Within PET-MAD-S 1.6 (machine-learned potential), the point defect Te_i^{×} in La8GeTe4S3 (space group R-3m, rhombohedral) (32-atom cell, chemical potentials of the pure elements) is found to have a ΔEf of 1.04 eV.
Within rVV10, the point defect S_i^{×} in Pt4S2Se3Te3 (space group P1, triclinic) (24-atom cell, chemical potentials of the pure elements) is found to have a ΔEf of 1.04 eV.
The point defect Co_i^{×} in Sc3CoAl5 (space group Amm2, orthorhombic) (36-atom cell, chemical potentials of the pure elements) was studied in DFT-LDA (remark: doubtful: it includes the strain energy of another functional's geometry), where its ΔEf equals 0.22 eV.
The point defect V_Ru^{×} (site 2 of 2) in Ru4Pt3 (space group I4/mmm, tetragonal) (Ru-rich limit, 35-atom supercell) was studied in DFT (PBEsol), where its ΔEf equals 2.48 eV.